Computed values

Formula	Symmetry	System	Theory	Remark	Result
amorphous SiO2 with a free OH density of 1.4 nm⁻²	-	etch step (*O)3Si(OH) + HF(g) + NH3(g) → (*O)3SiF + H2O(g) + NH3(g) (HF replacing OH, with NH3 as the proton's relay), Si site with initial Si-O bond lengths of 1.62, 1.64, 1.64 and 1.66 Å, cleavage of the 1.62 Å bond, 1.45 nm² surface cell	r2SCAN+rVV10	one patch of a glass that a learned potential made; one site of one small amorphous model; the surface is metastable, as it has a lower form	zero-point contribution to the pre-reaction co-adsorption energy of the two molecules 0.26 eV
zinc-blende InAs	F-43m	Sn on As's site, charge +1, 2 unpaired electrons, no free-carrier scattering, 1e20 defects/cm³	r2SCAN + T-matrix and Boltzmann transport	this method missed its lab check on dopants that give free carriers; the defect's scattering is probably a little low; leaves out scattering by the defect's spin or reorientation; rough, as its electronic state depends on the k-points; the host's gap nearly or wholly closes in this functional; sensitive to a small gap between the defect's levels	LTC at 300 K with a 20 nm boundary MFP 2.41 W m⁻¹ K⁻¹; LTC at 300 K with a 100 nm boundary MFP 4.39 W m⁻¹ K⁻¹; LTC at 300 K with a 1000 nm boundary MFP 7.71 W m⁻¹ K⁻¹
amorphous In-Zn oxide (In:Zn = 2:1)	-	In atom (neighbours O at 2.10, 2.13, 2.14, 2.14 and 2.15 Å; nearest metal Zn at 3.07 Å; 4.04 Å from the defect) at an O vacancy with one H 2.6 Å away (charge 0; as H on metal; the missing O was bonded to 3 In and 1 Zn; the metals nearest to the vacant site are In at 1.8 Å, Zn at 1.9 Å, In at 2.2 Å, In at 2.7 Å and In at 3.4 Å)	r²SCAN	not checked against measurements; a learned potential made the glass; the structure isn't a minimum in HSE06; it may ionize in a larger cell; this method's Ga and In couplings were 30 to 70% too small in two measured radicals; the isotropic part lacks core polarization; this form is never the stable one in HSE06	isotropic part of the ¹¹⁵In hyperfine tensor 89.4 MHz; principal hyperfine parameter A_ii of ¹¹⁵In (smallest in magnitude) 88.9 MHz; intermediate-magnitude principal value of the ¹¹⁵In hyperfine tensor 89.0 MHz; largest-magnitude eigenvalue of the In-115 hyperfine matrix 90.2 MHz
Si2H6 on clean monoclinic HfO2(001)	-	associative (non-dissociative) adsorption at 0.95 nm⁻²	r2SCAN+rVV10	not checked against measurements; the surface is metastable, as it has a lower form; at best metastable, as a reacted form is lower in r2SCAN+rVV10; a bond of the surface opens	E_ads (negative for stable adsorption) -1.70 eV